Simulation summary

rhombohedral Ni2SrTeO6 (space group R3), at T = 600 K by r²SCAN+U → cutoff frequency for 50% of the phonon heat transport 57 cm^-1, cutoff frequency for 90% of the phonon heat transport 140 cm^-1